Crystal & Space group & System & Method & Remark & Result & experimental value \\
\hline
RuW$_{3}$ & Pm$\bar{3}$n & - & PBEsol & - & volume 15 Å³ per atom & - \\
Bi$_{2}$GeSe$_{4}$ & R$\bar{3}$m & - & GFN1-xTB (tight binding) & - & bulk modulus 56 GPa & - \\
Au$_{2}$BaP$_{4}$ & I4/mmm & - & vdW-DF-cx & - & density of states within about 0.2 eV of the Fermi level 0.380 states/eV per atom & - \\
GaIn$_{4}$P$_{5}$ & I$\bar{4}$ & - & N12-SX & - & calculated smallest direct gap 1.800 eV & Ga0.2In0.8P (alloy, F-43m): band gap 1.54 eV (single crystal, 300 K, direct, absorption) \\
Pt$_{2}$SSe & P$\bar{4}$m2 & - & SG4 & without LO-TO splitting & top optical phonon 433 cm⁻¹ & - \\
AuBaGaZn$_{2}$ & I4mm & - & HSE06 & doubtful: it includes the strain energy of another functional's geometry & energy of formation -0.4 eV per atom & - \\
WC-type SZr & P$\bar{6}$m2 & +2% biaxial strain in the (10-10) plane, other dimensions held & HSE06 & - & lowest optical phonon at the zone centre (negative if imaginary) 286.8 cm⁻¹ & - \\
Al$_{2}$Ga$_{2}$NP$_{3}$ & R3m & - & PET-OMat-S (machine-learned potential) & without LO-TO splitting & top optical phonon 564 cm⁻¹ & - \\
CoW & Pm$\bar{3}$m & - & PET-OMat-S (machine-learned potential) & not the ground state & volume 14 Å³ per atom & - \\
AgAlLiSc & I$\bar{4}$m2 & - & Hartree-Fock+SOC & - & volume 19 Å³ per atom & - \\
Li$_{3}$SSe$_{3}$Ta & Cm & - & HSE06 & - & lowest optical phonon at the zone centre (negative if imaginary) 62.51 cm⁻¹ & - \\
AsSe$_{3}$Tl$_{3}$ & R3m & at 1.5 GPa & HSE06 & - & change in volume -7.631 % & - \\
Au$_{5}$Co & Cmmm & - & HSE06 & not the ground state & volume 17 Å³ per atom & - \\
Bi$_{2}$HfS$_{2}$Zr & Imm2 & - & PBEsol & - & lowest optical phonon at the zone centre (negative if imaginary) -97.77 cm⁻¹ & - \\
CdMgSSe & P$\bar{4}$m2 & - & PBEsol & - & hole mass (harmonic mean over directions) 0.408 m_e; shear modulus (Hill average) 16.16 GPa; Young's modulus (Hill average) 44.09 GPa; elastic constant C11 82.66 GPa; elastic constant C12 34.10 GPa & - \\
InAl4N2P3 & R3m & - & PBEsol & - & energy of formation -0.5 eV per atom & - \\